- tetragonal Ni₂IrGe [P4/mmm]: r²SCAN+SOC upper bound on (BH)_max 9 kJ/m³
- monoclinic FeSn [C2/m]: r²SCAN+SOC upper bound on (BH)_max 129 kJ/m³